crystal & space group & theory & result \\
\hline
HgAsF6 & R-3 & r2SCAN+rVV10 & compression modulus 24 GPa \\
Cs₇Pb₇O₉(BO₃) & R3, No. 146 & r2SCAN meta-GGA & calculated band gap Eg 2.3 eV \\